CO on NH-covered TiN(111) (θ = 1 ML NH, next-layer N sites), coverage 1.08 per nm², intact | r2SCAN+rVV10 (remark: an idealized termination; a bond of the surface opens) | shortest adsorbate–surface C–N distance 1.21 Å | largest Δd(C-O) on adsorption 0.045 Å